Simulation summary

1. Ti<sub>3</sub>TaGa<sub>2</sub>N<sub>2</sub> (space group P3m1): r2SCAN meta-GGA ρλ along the worst axis 30.2 ×10⁻¹⁶ Ω m²
2. Cu<sub>2</sub>Au<sub>2</sub>Ga (space group Cmc2<sub>1</sub>): r2SCAN meta-GGA ρλ along the worst axis 19.0 ×10⁻¹⁶ Ω m²
3. Y<sub>4</sub>IrPd<sub>3</sub> (space group Pmm2): r2SCAN meta-GGA ρλ along the worst axis 29.2 ×10⁻¹⁶ Ω m²
4. Ba<sub>8</sub>PdAu<sub>2</sub> (space group C2/m): r2SCAN meta-GGA ρλ along the worst axis 56.0 ×10⁻¹⁶ Ω m²
5. MgNiIn<sub>3</sub> (space group P2<sub>1</sub>/m): r2SCAN meta-GGA ρλ along the worst axis 20.7 ×10⁻¹⁶ Ω m²
6. Sc12NiIn3 (space group P4/mmm): r2SCAN meta-GGA ρλ along the worst axis 33.0 ×10⁻¹⁶ Ω m², spin polarization of the current 2 %
7. Sc<sub>4</sub>RhBi (space group P2<sub>1</sub>/m): r2SCAN meta-GGA ρλ along the worst axis 44.6 ×10⁻¹⁶ Ω m², spin polarization of the current 20 %
8. Sc<sub>5</sub>Ta (space group Amm2): r2SCAN meta-GGA ρλ along the worst axis 34.1 ×10⁻¹⁶ Ω m², spin polarization of the current -3 %